DFT results

Formula & Symmetry & System & Functional & Isotropic ¹³C hyperfine coupling constant [MHz] & Dipolar ¹³C hyperfine coupling constant T (A∥ = a$_{iso}$ + 2T) [MHz] & ∫(ρ↑ − ρ↓) dV over the atom's Voronoi cell [electrons] \\
\hline
4H-SiC & P63mc & Pt on Si's site, 4H polytype, charge -1, spin 3/2, on the hexagonal site of Si, about C3v symmetry, nucleus: C with 4 Si at 1.87 to 1.89 Å, 4.77 Å from the atom with the most spin, mean of 9 alike & DD-PBE0 on HSE06 geometries & 5.89 & 1.05 & 0.028 \\
C & Fd-3m & Be on C's site next to Sn on C's site, charge -1, spin 1/2, about C3v symmetry, nucleus: C with 4 C at 1.54 Å, 3.95 Å from the atom with the most spin & PBEsol on HSE06 geometries & 22.0 & 0.21 & 0.004 \\